DFT results

We ran DFT-PBEsol on the Σ11 (441)/(-2-25)[1-10] asymmetric tilt grain boundary in CsCl-type RhAl (remark: not checked against measurements) and found that its work of separation (W_sep) is 3.19 J/m2.
When Ta_In in bixbyite In2O3 (In(C2) site, q = +2, without phonon-carrier scattering, n_def = 1e20 cm⁻³) is calculated with PBEsol (partly with r2SCAN force constants) + T-matrix and Boltzmann transport (remark: the same calculation in r2SCAN missed its lab check on dopants that give free carriers; the defect's scattering is probably a little low), the κ_L (300 K, defect IFC perturbation only) is 11.8 W/(m K).
When gaseous AlH2(SH)⁺ (doublet, cation of: dihydrido(sulfanyl)aluminium) is calculated with ωB97X-D3(BJ), the q_Hirshfeld(Al) is 0.71 e, the Hirshfeld partial charge of each terminal H ligand at the Al center is -0.09 e, the hydrosulphide ligand charge (Hirshfeld) is 0.46 e, the spin population (Hirshfeld) of the aluminum atom is 0.03, the Hirshfeld spin population on each terminal H atom bonded to the central Al is 0.02 and the Hirshfeld spin population on the sulfanyl ligand is 0.93.
When the band of the symmetric Mo-F stretch of F bonded to Mo (mixed with the Al-O stretch of OH bonded to two Al; bend of OH bonded to two Al; one mode per cell) at the reacting site after the step O-H* + MoF6 → O-MoF5* + HF on α-Al2O3(0001) (hydroxylated, bridging OH: 15.3 nm⁻²) (computational cell 1.4 nm² in area) is calculated with rev-vdW-DF2 (remark: such values missed their lab check in r2SCAN+rVV10; the product may have lower forms), the harmonic frequency is 674 cm⁻¹.
When the surface reaction C2H4(a) → CH2CH(a) + H(a) on the Si termination of TiSi(210) (unit cell axes b < c < a) is calculated with harmonic transition-state theory on optB88-vdW//rev-vdW-DF2 (remark: the same calculation in rev-vdW-DF2 missed its lab check on barriers), the lg(k_fwd/s⁻¹) at 200 °C is 4.9, the lg(k_fwd/s⁻¹) at 300 °C is 6.3, the lg(k_fwd/s⁻¹) at 400 °C is 7.3, the lg(k_rev/s⁻¹) at 300 °C, site-normalised, unit coverages is 4.4 and the log10 γ at 300 °C, γ = reaction probability per gas-surface collision is -4.2.
When the aqueous reaction Si(NHSiH3)2(NH2)-NHSiH3 + OH⁻ (Si–N scission, SiN_x cluster model) (with 3 extra explicit water molecules and 1 M etchant, via an associative route) is calculated with PBE0-D3(BJ)/SMD//B3LYP-D4 (remark: this method missed its lab check; in ωB97M-V/SMD it lies below a neighboring minimum, so is no barrier from that side), the ΔG(TS3, Si–N cleavage) vs. separated reactants at 25 °C is 56.0 kJ/mol.
We ran RPBE//rev-vdW-DF2 on CpH adsorbed on Ru/Si-terminated CsCl-type RuSi(110) (remark: the same calculation in rev-vdW-DF2 missed its lab check) and found that its E_ad (negative = bound) is -0.10 eV and its formation energy with CH4(g) and H2(g) as reference states is 6.40 eV.
When an isolated Cu adatom on Cu-doped Co(0001) (25% substitution in the first layer) is calculated with RPBE (remark: the added element's arrangement is assumed), the minimum adatom–Co distance in the ground-state adsorption geometry is 2.44 Å, the height above the topmost atom of the clean surface at the most stable adsorption site is 1.75 Å, the Bader charge q in the most favorable site is -0.01 e and the abs(μ_spin) on the adatom (Hirshfeld, lowest site) is 0.09 Bohr magnetons.
We ran r2SCAN with HSE06 band edges on H_Si in diamond cubic Si [#227] (remark: not converged with the cell's size; this method missed its lab check on levels) and found that its zero-phonon energy for electron capture at a centre of charge +1 is 0.82 eV, its Franck-Condon shift d_FC for capture of an electron by a center of charge +1 is 0.18 eV, its mean phonon energy ħω for electron capture at q = +1 is 54 meV, its HR factor S, lower limit (e⁻ capture, charge state +1) is 3.4, its classical NMP barrier (e⁻ capture, initial charge state +1) is 0.55 eV and its photoluminescence linewidth at 300 K for recombination of a conduction-band electron with the defect in charge state +1 is 0.26 eV.
We ran r2SCAN on HSE06 geometries on the (v_O + Sn_Si) complex in quartz (O2Si) [#154] (charge +1, spin 1/2, about C1 symmetry, nucleus: O with 1 Si at 1.60 Å and 1 Sn at 1.95 Å, 1.95 Å from the atom with the most spin) (remark: this charge is never the stable one) and found that its ¹⁷O NQCC is -5.12 MHz and its Voronoi spin population of the atom is 0.123 electrons.
We ran harmonic transition-state theory on RPBE//rev-vdW-DF2 on ring opening of adsorbed cyclo[CCH(O)CH2CH2CCHCH2CH] to CCHCH2CHCCH2CH2CHO* on Ru(0001) and found that its lg(k_fwd/s⁻¹) at 200 °C is 8.9, its lg(k_fwd/s⁻¹) at 300 °C is 9.7, its lg(k_fwd/s⁻¹) at 400 °C is 10.3 and its log10(k_rev/s⁻¹) at 300 °C is 3.6.
We ran ωB97M-V/SMD//B3LYP-D4 on the third transition state in the aqueous cleavage of the Si-N bond of Si(NHSiH3)2F-NHSiH3 (a cluster model of silicon nitride) by H3PO4 (3 further explicit waters, etchant at 1 mol/L, associative path; at this point: Si-N breaks) and found that its WBI(Si–N_leaving) is 0.03, its net atomic charge of the silicon centre from intrinsic atomic orbitals is 1.90 e and its IAO-derived partial atomic charge on the N being displaced is -1.03 e.
We ran r2SCAN+rVV10 on SiH2I2 adsorbed on TiN(111) terminated by a complete O layer on the sites of the next N layer (associative (non-dissociative) adsorption at 1.08 nm⁻²) (remark: an idealized termination) and found that its E_def,surf is 0.00 eV, its adsorbate distortion energy is 0.00 eV, its interaction energy of adsorbate and substrate frozen in their adsorbed geometries is -0.46 eV, its adsorption energy contribution from nonlocal vdW correlation is -0.37 eV, its change in zero-point energy upon adsorption is 0.01 eV and its ω_max of the adsorbate (harmonic) is 2261 cm⁻¹.
When benzoic acid adsorbed on OH-terminated amorphous HfO2 (6.7 OH nm⁻²) (1.19 nm² of surface per supercell) is calculated with r2SCAN+rVV10 (remark: not checked against measurements; one patch of a glass that a learned potential made), the molecular adsorption energy, E(surface + molecule) − E(surface) − E(molecule) is -1.76 eV.
When a Ga atom (bonded to 4 O; to 5 O without the defect; 2.78 Å from the defect) at interstitial H (charge -1; as a hydroxyl; nearest metals Ga at 2.4 Å, Zn at 2.7 Å, Ga at 2.8 Å, Zn at 2.8 Å and Zn at 3.0 Å) in non-crystalline In–Ga–Zn oxide with [In]:[Ga]:[Zn] = 3:1:1 is calculated with LAK on r2SCAN geometries (remark: such values missed their lab check; a learned potential made the glass; it may ionize in a larger cell; metals trap two of the electrons, and in HSE06 such forms are almost never as stable as charge +1; includes a lasting rearrangement of the glass), the quadrupole interaction constant C_Q of the ⁷¹Ga nucleus is 22.8 MHz.
When an O atom (neighbours Ga at 1.79 Å (which has 4 O), Zn at 1.91 Å (4 O), In at 2.16 Å (4 O); 3.14 Å from the defect) at an O vacancy holding one H (charge -1; as H on metal; the missing O was bonded to 1 In and 2 Ga; nearest metals Ga at 1.8 Å, Ga at 1.8 Å, In at 2.1 Å, Ga at 3.6 Å and Ga at 3.6 Å) in non-crystalline In–Ga–Zn oxide with [In]:[Ga]:[Zn] = 2:3:1 is calculated with r2SCAN ΔSCF (remark: not checked against measurements; a learned potential made the glass; it may ionize in a larger cell; metals trap two of the electrons, and in HSE06 such forms are almost never as stable as charge +1; without the cell's charged background, about 0.2 eV higher per unit of positive charge), the core-electron binding energy shift ΔCEBE of O 1s from the O mean in the defect-free film is -0.60 eV.